Computed values

Compound, Symmetry, Method, K0 [GPa]
tetragonal Fe5Ni4 intermetallic, No. 139, DFT (r2SCAN), 188
cubic vanadium ruthenium silicide (VRu4Si3), No. 229, DFT (r2SCAN), 284